## Fr3Cu3Sb2 in R-3m
HSE06 results
volume per atom: 37.5 Å^3/atom